Calculated properties

r2SCAN+rVV10 with HSE06 band edges gives antisite Y on the Al sublattice in AlYBa2Se5 (P-1) (Δμ at the growth limit of lowest defect ΔH_f) an E_form at the VBM (q = +2) of 1.43 eV, an E_form at the VBM (q = +1) of 1.37 eV and an E_form at the VBM (q = 0) of 1.73 eV.